Computed values

tetragonal HfO2 (P42/nmc) doped with nitrogen on 3.12% of the anion sites, charge-balanced by oxygen vacancies on 1.56% of the O sites, clamped to the polar phase's (111) plane at -2% biaxial strain, in its own lowest orientation, Hf32O61N2 cell | LDA (remark: the same calculation in r2SCAN+rVV10 missed its lab check; the tetragonal cell is distorted, and is tetragonal only on average) | tr(ε^S)/3 (static, relative): 34.3 | static ε^S33 in the film frame, fourfold axis at ~55° to the film normal: 37.9 | smallest eigenvalue of the static εr tensor at zero strain change: 20.1 | intermediate principal low-frequency dielectric constant at constant strain, ionic plus electronic: 35.7 | largest principal static dielectric constant at fixed strain: 47.1
polar orthorhombic (Pca21) HfO2 with Be on 6.25% of the cation sites and compensating vacancies on 3.12% of the O sites, stress-free, one quasi-random Hf30Be2O62 cell, uniform polarization reversal through the tetragonal structure | LDA (remark: not checked against measurements; the tetragonal structure is distorted) | activation barrier for ferroelectric switching: 50.8 meV per formula unit | energy difference between the reversed and initial states at fixed dopant positions: 30.1 meV per formula unit | Ps = ΔP/2 along the c axis: 46.8 μC/cm2
H diffusion into the Al-terminated RuAl(100) surface, 1.4 H atoms/nm², from its most stable site up to 2.15 Å deep to that 2.15 to 4.3 Å deep, no tunneling | RPBE + harmonic transition-state theory on rescaled rev-vdW-DF2 geometries and vibrations (remark: not checked against measurements; has an imaginary mode, so a lower structure may lie near) | base-10 logarithm of the rate constant in s⁻¹ at 200 °C: 8.8 | base-10 logarithm of the rate constant in s⁻¹ at 300 °C: 9.2 | base-10 logarithm of the rate constant in s⁻¹ at 400 °C: 9.4
Cu4Zr3Si6 [I4/mmm], r2SCAN structure | LAK | product of bulk resistivity and electron mean free path for current along a, with constant mean free path: 19.1 ×10⁻¹⁶ Ω m² | ρλ along the c axis at constant λ: 52.8 ×10⁻¹⁶ Ω m² | ρ×λ figure of merit (constant mean free path, from the isotropic average of the conductivity tensor): 24.2 ×10⁻¹⁶ Ω m²
0.25 ML O(hcp)/Ru(0001)-(2×2), surface Ru atom (bonded to H and 9 Ru; 1.2 Å below the adsorbate-free surface's top heavy atom; one of 3 alike) beside intact adsorbed Al(NMe2)3, coverage 0.99 per nm² | r2SCAN ΔSCF on r2SCAN+rVV10 geometries (remark: its lab check passed, but had no case like this) | Ru 3d5/2 BE (vs. EF, one-point calibration to experiment): 279.59 eV | Ru 3d5/2 core-level shift with respect to the substrate line: -0.41 eV | Ru 3d5/2 CLS in the initial-state approximation, relative to the substrate peak: -0.39 eV | Ru 3d5/2 XPS shift due to final-state effects, measured from the substrate's own peak: -0.02 eV
SiH3(NiPr2)/(2×1)-O/Mo(110) with half a monolayer of threefold-site O, coverage 0.89 per nm², intact | vdW-DF2 (remark: not checked against measurements; at best metastable, as a reacted form is lower in r2SCAN+rVV10) | adsorption energy (negative if bound): -0.82 eV
hydrogen interstitial defect in a-In-Ga-O, In/Ga = 2/1, mean over 13 sites with 2 In around the site | HSE06 (remark: a learned potential made the glass; probably too shallow; leaves out levels buried in the valence band) | occupied Kohn–Sham level of H with respect to the conduction-band bottom at charge -1: -1.97 eV
amorphous SiO2 with 4.1 Si-CH3 per nm², etch step (*O)3Si(CH3) + HF(g) + NH3(g) → (*O)2SiF(CH3) + *OH + NH3(g) (HF breaking the Si-O back bond, with NH3 as the proton's relay), at the Si that starts bonded to O at 1.61, O at 1.64, O at 1.66 and C at 1.84 Å, whose 1.66 Å bond breaks, 1.45 nm² cell | transition-state theory on RPBE//r2SCAN+rVV10 (remark: r2SCAN+rVV10 missed its lab check on barriers; may include the release of crowding strain; one patch of a glass that a learned potential made; one site of one small amorphous model) | log10 of the rate constant in s⁻¹ for passage from the adsorbed state through the TS at 25 °C: 1.9 | log10 of the rate constant in s⁻¹ for passage from the adsorbed state through the TS at 250 °C: 6.0 | log10 of the rate constant in s⁻¹ for passage from the adsorbed state through the TS at 600 °C: 8.2
amorphous HfO2 with 6.7×10¹⁴ OH/cm², full inhibitor layer of chlorotrimethylsilane (bound by SiMe3Cl + H* → SiC3H9* + HCl), 1.19 nm² cell, 2.5 molecules per nm² | ωB97M-V//r2SCAN+rVV10 (remark: r2SCAN+rVV10 missed its lab check on layers' densities and losses; one patch of a glass that a learned potential made) | average reaction energy per molecule: -0.29 eV | reaction energy for refilling the vacancy left by the most weakly bound molecule: -0.14 eV
reaction 2 Ni(CH2CHCH2)Cp(g) + SiHCl3(g) + 3/5 H2(g) → Ni2Si(s) + 16/5 CpH(g) + 3 HCl(g) | ωB97M-V with measured sublimation enthalpies and rev-vdW-DF2's formation energy of the solid (remark: this method missed its lab check) | ΔHr at 298 K: -1.14 eV
polar orthorhombic (Pca21) Hf0.5Zr0.5O2 with Zn on 3.12% of the cation sites and compensating vacancies on 1.56% of the O sites, (001) film at +2% biaxial strain, one quasi-random Zr16Hf15ZnO63 cell | r2SCAN (remark: not checked against measurements) | unit-cell edge length a: 5.366 Å | lattice constant b: 5.150 Å | cell parameter c: 5.036 Å
gaseous ZrCpH2⁺, cation of: (cyclopentadienyl)dihydridozirconium | ωB97M-V//ωB97X-D3(BJ) | ground-state multiplicity: 1
the gas-phase dissociative ionization e⁻ + Ti(NH2)2(NMe2) → Ti(NH2)2⁺ + NMe2 + 2 e⁻ | ωB97M-V//ωB97X-D3(BJ) (remark: not checked against measurements; unsure, as CCSD(T) disagrees) | Eth (thermochemical, 0 K): 9.86 eV
gaseous NiOBr, name: bromooxonickel | ωB97X-D3(BJ) | Hirshfeld charge on Ni: 0.46 e | Hirshfeld charge on O: -0.21 e | Hirshfeld charge on Br: -0.25 e | Hirshfeld spin population on the Ni atom: 1.74 | Hirshfeld spin population on the O atom: 1.16 | Hirshfeld spin population on the Br atom: 0.11
bare α-Al2O3(0001), surface Al atom (bonded to 3 O, and to F of the adsorbate; 0.3 Å above the adsorbate-free surface's top heavy atom; one of 2 alike) beside the adsorbed product of the step MoF6 → MoF5* + F*, coverage 0.73 per nm² | r2SCAN ΔSCF on r2SCAN+rVV10 geometries (remark: its lab check passed, but had no case like this; its calibration, in a metal, may not carry over; the product may have lower forms) | Al 2p3/2 XPS binding energy referred to the vacuum level of the surface before adsorption and calibrated to a single measured peak: 79.12 eV
Ti [P63/mmc], B at an interstitial site (B_{i}), most stable site, B next to 6 Ti | r2SCAN | Bader charge on B: -2.10 e | boron atomic volume V from Bader partitioning: 15.0 Å³